First-principles data

At the r2SCAN+rVV10 level, Cl6CrCsNa (P312) (on the lattice of CsNaMoCl6) shows a magnetic moment of 0.22 μB per atom. According to AM05, CuZn6 (Fm-3m) has a DOS within ~0.2 eV of EF of 0.308 states/eV per atom. According to SG4, AlAsB3P3 (Pm) (remark: without LO-TO splitting) has a maximum zone-center phonon frequency (no LO-TO splitting) of 768 cm⁻¹. According to PET-OMAD-S (machine-learned potential), MgZn5Te6 (P3m1) (remark: without LO-TO splitting) has a maximum zone-center phonon frequency (no LO-TO splitting) of 285 cm⁻¹. According to PET-OMat-S (machine-learned potential), MoAs (molybdenum monoarsenide) (P-6m2) has a maximum phonon frequency at Γ (simulation cell) of 288.5 cm⁻¹. According to DFT (LDA), BiIn2Sb (I-42d) has an E_form of -0.03 eV per atom. At the DFT (r2SCAN) level, NaK4NBr2 (R-3m) shows a volume of 30.9 Å^3/atom. At the DFT (PBEsol) level, AgBr2Cs3 (I4/mmm) shows a wavenumber of the lowest-lying optical phonon at the Brillouin zone centre (negative if imaginary) of 18.11 cm⁻¹, an ε∞ (isotropic average) of 3.544 and a directionally averaged long-wavelength refractive index of 1.883. At the DFT (r2SCAN) level, Mg2S4SeZn3 (I-4m2) shows an E_form of -1.21 eV per atom. According to HSEsol+SOC, AuMg2Rh (Fm-3m) has a calculated energy band gap of 0.00 eV. At the DFT (PBEsol) level, SnGe7C4 (C2) shows an E_form of 0.57 eV per atom. At the DFT (r2SCAN) level, AlGa3InP5 (Cm) shows an ε∞ (isotropic average) of 9.020 and a directionally averaged long-wavelength refractive index of 3.003.